Calculated properties

* methylated a-SiO₂ slab modeling SiOCH, bearing 2.8 Si-CH₃ groups and 1.4 OH groups per nm², reaction O-H* + TiBr4 → O-TiBr3* + HBr at a full inhibitor layer of (dimethylamino)trimethylsilane (bound by SiMe3(NMe2) + H* → SiC3H9* + C2H7N; 0.7 per nm²), 1.45 nm² periodic slab model: r²SCAN+rVV10 (remark: not checked against measurements; one patch of a glass that a learned potential made; the slab may have a lower form) transition-state energy (relative to the separated reactants) 0.53 eV, activation barrier (from the adsorbed state) 1.04 eV, shift of the transition-state energy by the inhibitor (inhibited less uninhibited surface, each at its best site) 0.56 eV, reaction energy (from the separated reactants to the adsorbed products) 0.04 eV, reaction energy (from the separated reactants to the separated products) 0.45 eV
* a-InZnO (In:Zn = 5:1), hydroxyl's O at interstitial H (charge +1): r²SCAN ΔSCF (remark: a learned potential made the glass) scatter (1σ) of the core-level O 1s binding-energy shift (over 8 sites) 0.34 eV
* electron-induced dipolar dissociation (DD) of an isolated GeF molecule into Ge⁺ and F⁻: B2GP-PLYP-D3(BJ)//ωB97X-D3(BJ) (remark: not checked against measurements) thermochemical threshold energy at 0 K 9.63 eV
* amorphous Al2O3 with 7.2 OH per nm², reaction O-H* + AlMe2(OiPr) → O-AlMe(OiPr)* + CH4 (AlMe2(OiPr) = isopropoxodimethylaluminium) at a full inhibitor layer of acetic acid (bound by AcOH + OH* → C2H3O2* + H2O; 5.4 per nm²), less one molecule per cell,, 1.11 nm² cell: ωB97M-V//r²SCAN+rVV10 (remark: not checked against measurements; one patch of a glass that a learned potential made; the reference layer relaxed to a lower form; the slab has a lower form) transition-state energy (relative to the separated reactants) -0.21 eV, activation barrier (from the adsorbed state) 1.52 eV, shift of the transition-state energy by the inhibitor (inhibited less uninhibited surface, each at its best site) 1.53 eV, reaction energy (from the separated reactants to the adsorbed products) -1.04 eV, reaction energy (from the separated reactants to the separated products) -1.24 eV
* gas-phase dissociation MoOCl(OEt)⁻ → MoO(OEt) + Cl⁻: ωB97M-V//ωB97X-D3(BJ) (remark: not checked against measurements) dissociation energy at 0 K 2.36 eV
* clean Co(0001) vs. amorphous SiO₂ with 4.1 OH/nm², initial uptake of tricarbonyl(trimethylenemethane)ruthenium after the inhibitor 3-hexyne (100 Pa; a full layer wherever it stays), precursor supplied at 10 Pa: transition-state theory on rev-vdW-DF2//r²SCAN+rVV10 (no better than guessing on published processes) (remark: this method missed its lab check on sticking probabilities; first steps on ideal surfaces, not a film's selectivity; one patch of a glass that a learned potential made; the limits are for a further step that takes 1 s or no time; the reference surface relaxed to a lower form; the slab has a lower form; this approach missed its lab check on selectivity; uptake on Co(0001) is rough) lower limit of log10 of the uptake rate on Co(0001) over that on SiO2 (250 °C) -18.6, lower limit of log10 of the uptake rate on Co(0001) over that on SiO2 (350 °C) -15.7, upper limit of log10 of the uptake rate on Co(0001) over that on SiO2 (250 °C) -16.2, upper limit of log10 of the uptake rate on Co(0001) over that on SiO2 (350 °C) -11.7
* aqueous half-reaction [Fe(CN)6]³⁻ + e⁻ ⇌ [Fe(CN)6]⁴⁻, ligand, in any protonation state: cyanide: LC-ωPBE-D3(BJ)/SMD//B3LYP-D4 with no outer waters and a literature proton hydration energy (remark: the same calculation in ωB97M-V/SMD missed its lab check; the method's mean absolute error on like measurements is 0.44 V; a species' energy may be somewhat high, as it was relaxed in another filling of its open shell) standard reduction potential vs SHE -0.16 V
* a free-standing (001) film of 2 cation layers cut from polar orthorhombic (Pca21) HfO2, polar axis c, bare, faces named by its polarization as cut: r²SCAN+rVV10 (remark: not checked against measurements; the film left that phase as it relaxed, and what it became depends on the search) mean bond length in cation layer 1 (counted from the polarization's positive face) 2.023 Å, mean bond length in cation layer 2 (counted from the polarization's positive face) 2.023 Å
* platinum incorporated at one Si lattice site 0.6 Å beneath the Si-terminated (111) surface of TiSi₂ (C54), unit cell with a < b < c: rev-vdW-DF2 (remark: this method missed its lab check on pure metals; the clean surface is partly reconstructed; metastable, as a structure with a displaced host atom lies lower) substitution energy (Pt taken from solid Pt, Si returned to solid Si) 0.21 eV, segregation energy (from the like site 4.4 Å deep, negative if this site is favored) -0.11 eV
* isolated C⁰–Cr⁰ atom pair, lowest-energy electronic solution found, vs. two non-interacting atoms: scalar-relativistic ωB97M-V (remark: not checked against measurements) interaction energy (0.35 Å apart) 870.8 eV, interaction energy (0.4 Å apart) 626.6 eV, interaction energy (0.45 Å apart) 462.6 eV, interaction energy (0.5 Å apart) 343.5 eV, interaction energy (0.6 Å apart) 186.5 eV, interaction energy (0.7 Å apart) 101.6 eV
* 5-layer stack of MoS2 in AbA BcB AbA BcB CbC stacking, registry given bottom first, anions in caps: rev-vdW-DF2 with spin-orbit coupling (remark: not checked against measurements) conduction band minimum relative to the vacuum above (at 0.56 of the way from Γ to K) -4.628 eV, share of the conduction band minimum on layer 1 from the bottom 10 %, share of the conduction band minimum on layer 2 from the bottom 22 %, share of the conduction band minimum on layer 3 from the bottom 39 %, share of the conduction band minimum on layer 4 from the bottom 22 %, share of the conduction band minimum on layer 5 from the bottom 6 %
* V_In + H near the interface of a-Al₂O₃ on a-In₃GaZn₂O₈, d_int = 2.3 Å (in a-In₃GaZn₂O₈, from interface #1): DFT-HSE06 (remark: one site in one model; the passivant doesn't stay bonded at the defect; its depth differs with its charge; this method missed its lab check) isotropic O-17 hyperfine coupling of the atom with the most spin (charge state +3) -59.4 MHz
* the gas-phase ion-pair formation e⁻ + SiH2I2 → SiHI2⁺ + H⁻ + e⁻: PBE0-D3(BJ)//ωB97X-D3(BJ) (remark: not checked against measurements) thermochemical threshold energy at 0 K 10.34 eV
* clean Si(111)-(2×2) with adatoms, reaction SiH3CH3(g) → SiH2CH3* + H* (dissociative adsorption; SiH2CH3 goes to the Si rest atom and H to the Si adatom) at an adatom and the nearest rest atom (bare Si and bare Si), 1.54 nm² simulation cell: RPBE//r²SCAN+rVV10 (remark: not checked against measurements) adsorption energy before reaction (negative if bound) 0.12 eV, reaction energy (from the separated reactants to the product) -1.28 eV
* monoclinic Ga₂O₃, point defect Al(Ga), Ga site (6 × O, 1.94–2.07 Å), q = 0: DFT-r2SCAN (remark: such values missed their lab check) initial-state O 1s binding-energy shift from the perfect crystal (mean over 4 atoms 1.9 Å from the defect's centre) -0.15 eV, initial-state O 1s binding-energy shift from the perfect crystal (mean over 2 atoms 2.0 Å from the defect's centre) -0.09 eV, initial-state O 1s binding-energy shift from the perfect crystal (one atom 3.4 Å from the defect's centre) -0.07 eV, initial-state O 1s binding-energy shift from the perfect crystal (one atom 3.5 Å from the defect's centre) -0.04 eV
* reaction MoF₅(gas) + 5/2 CH₃CH(CH₃)OH(gas) ⟶ Mo(solid) + 5/2 CH₃C(CH₃)O(gas) + 5 HF(gas): CCSD(T) with measured sublimation enthalpies reaction enthalpy at 298 K 0.44 eV
* A-La₂O₃, point defect C(O), lowest formation energy configuration for each q: DFT-HSE06 (remark: not checked against measurements) relaxation volume (charge 0) 7.7 Å³
* oxygen vacancy in amorphous InGaZnO₄ (cooling rate 270 K/ps), realization no. 7 of the 168-atom cell, electron chemical potential at the CBM, atomic reference ½O₂: DD-PBE0 (remark: a learned potential made the glass; not checked against measurements) formation energy at the most stable site (charge 0) 2.57 eV
* H₂O₂ adsorbate on a hydroxylated Y₂O₃(111) surface (bixbyite structure) with a bridging OH coverage of 3.1 per nm², coverage 0.52 per nm², reacted: split into O2H (on Y) and H (on O), 1 O-H bond opened: r²SCAN+rVV10 (remark: not checked against measurements; other products may be lower) reactive adsorption energy from the gas (negative if exothermic) -2.25 eV
* gas-phase dissociative electron attachment e⁻ + ZrCl2(NEt2) → ZrCl2 + NEt2⁻: B2GP-PLYP-D3(BJ)//ωB97X-D3(BJ) (remark: not checked against measurements) thermochemical threshold energy at 0 K 3.57 eV
* Ru(0001) fully covered with fcc-site H, C atom (in CHF2; bonded to H and 2 F, and to Ru of the surface) of reacted CF2 (turned into CHF2 (with H from the slab, on Ru)), surface coverage 0.99 nm⁻²: r²SCAN ΔSCF on r²SCAN+rVV10 geometries (remark: not checked against measurements; other products may be lower) core-level C 1s binding-energy shift (relative to C bonded to 2 F in gaseous CF2, after adding the adsorbate-free surface's work function) -6.09 eV, initial-state part of the C 1s shift (relative to C bonded to 2 F in gaseous CF2, after adding the adsorbate-free surface's work function) -1.22 eV, final-state (screening) part of the C 1s shift (relative to C bonded to 2 F in gaseous CF2, after adding the adsorbate-free surface's work function) -4.87 eV
* the reaction ZrBr4* → ZrBr3* + Br* on Si-terminated ZrSi2(021) (axes c < a < b): rev-vdW-DF2 (remark: this method missed its lab check) activation barrier from the adsorbed reactant 0.31 eV, energy of the transition state relative to the gas-phase reactant -1.44 eV
* a Ge dangling bond (backed by three Ge) near the interface of SiO2 on Ge(001), 0.7 Å into the Ge from interface 1, total charge +1, reaction: Ge-H + H on an anion → bare Ge + H2: HISS (remark: one path at one site in one model; not checked against measurements) energy of the transition state relative to the neutral dangling bond alone, H2 in the gas and a hole at the valence edge of Ge 0.62 eV, energy of the final state relative to the neutral dangling bond alone, H2 in the gas and a hole at the valence edge of Ge 0.23 eV
* a-InZnO (In:Zn = 2:1), O atom (bonded to 3 In and 1 Zn; 3.61 Å from the defect) at interstitial H (charge -1; as H on metal; nearest metals Zn at 1.6 Å, In at 2.1 Å, In at 3.1 Å, In at 3.6 Å and Zn at 3.6 Å): HSE06 on r²SCAN geometries (remark: such values missed their lab check; a learned potential made the glass; usually not the lowest form at this charge) quadrupole coupling C_Q of ¹⁷O 3.59 MHz
* Ni(CH3N(CH3)CH2C(CH3)O)(dmap) adsorbed on Al/Ni-terminated NiAl(110), dmap: 1-dimethylamino-2-propoxide: rev-vdW-DF2 (remark: this method missed its lab check) formation energy (against Ni(s), CH4(g), H2O(g), NH3(g) and H2(g)) 7.50 eV
* uncovered (111) face of CoSi₂ with a terminal silicon–cobalt–silicon trilayer, surface Si atom (bonded to 3 Co and 2 Si, and to In of the adsorbate; level with the adsorbate-free surface's top heavy atom; one of 2 alike) beside reacted InCl3 (split into Cl2In (on Co and Si) and Cl (on Co and Si)), surface coverage 0.91 nm⁻²: r²SCAN+rVV10 (remark: other products may be lower) shortest bond length Si-Co 2.22 Å, longest bond length Si-Co 2.35 Å, shortest bond length Si-Si 2.57 Å, longest bond length Si-Si 2.61 Å, bond length Si-In (to the adsorbate) 2.79 Å
* gaseous SiH2I, name: iodosilyl radical: B2GP-PLYP-D3(BJ)//ωB97X-D3(BJ) adiabatic ionization energy 7.57 eV
* Ca-Si co-doped wurtzite Al₀.₆₇Sc₀.₃₃N with 8.33% Ca and 8.33% Si on the cation sites, fully relaxed, single Al₂₄Sc₁₆Si₄Ca₄N₄₈ SQS, single domain: DFT-PBEsol (remark: the same calculation in r2SCAN+rVV10 missed its lab check) piezoelectric constant d33 37.9 pm/V, piezoelectric constant d31 -13.3 pm/V, piezoelectric constant d15 -3.1 pm/V, piezoelectric constant d33,f of a clamped film (along c) 17.40 pm/V
* gas-phase dissociative ionization e⁻ + AlCl(OEt) → AlCl + OEt⁺ (rearranged) + 2 e⁻: r²SCAN-D4//ωB97X-D3(BJ) (remark: not checked against measurements) thermochemical threshold energy at 0 K 9.35 eV
* AlN, point defect Y(Al), lowest formation energy configuration for each q: DD-r²SCAN (remark: not checked against measurements) lowest principal value of the elastic dipole (positive if it expands the crystal) (charge +1, Fermi level at the valence band top) 14.8 eV, middle principal value of the elastic dipole (positive if it expands the crystal) (charge +1, Fermi level at the valence band top) 15.8 eV, highest principal value of the elastic dipole (positive if it expands the crystal) (charge +1, Fermi level at the valence band top) 19.9 eV
* 4H-SiC (P63mc), F on C's site next to N on C's site, 4H polytype, charge -1, spin 1/2, on the hexagonal site of C and the quasi-cubic site of C, about C1 symmetry, nucleus: C with 4 Si at 1.85 to 1.88 Å, 1.88 Å from the atom with the most spin: DFT-HSE06 isotropic ¹³C hyperfine coupling a 33.2 MHz, axial ¹³C hyperfine coupling b (A∥ = a + 2b) 3.91 MHz, net spin on the atom (in its Voronoi cell) 0.044 electrons, net s spin on the atom (in its PAW sphere) 0.005 electrons, net p spin on the atom (in its PAW sphere) 0.019 electrons
* aqueous cleavage of the Si-O bond of SiF3-OPO(OH)2 (a cluster model of phosphosilicate glass) by F⁻, 3 additional explicit water molecules, 1 M etchant, associative mechanism: PBE0-D3(BJ)/SMD//B3LYP-D4 (remark: this method missed its lab check; the change with temperature is unreliable) log10 of the Eyring rate per bond in s⁻¹ (80 °C, 1 mol/L of etchant) 8.0